{"compound": "WMoO6", "space_group": "P21/m, No. 11", "system": "(001) biaxial strain, ε = +1%", "method": "rVV10", "volume [Å^3/atom]": 12.9}
{"compound": "In5PAs4", "space_group": "I-4, No. 82", "system": "ε_[100] = -1%, uniaxial", "method": "PBE+D3(BJ)", "volume [Å^3/atom]": 27.9}
{"compound": "MoTiN2", "space_group": "P-6m2", "method": "PBE", "volume [Å^3/atom]": 9.8}
{"compound": "KInOSe", "space_group": "Pmm2, No. 25", "system": "ε_[100] = -1.2%, uniaxial", "method": "LDA", "volume [Å^3/atom]": 24.5}